Calculated properties

With DFT-PBEsol, we obtain for a neutral Nb-on-Ta antisite in TaNbW2C4 (P3m1) (32-atom cell, from the pure elements) a formation energy of 0.0 eV.